DFT results

DFT (PBEsol) gives carbon replacing oxygen (C_O) (site 1 of 4) in LaTaO4 (Cmc2_1, #36) (dopant: C, 6.25%) a net spin moment of the cell of 2 μB and a largest spin moment on one atom of 0.974 μB.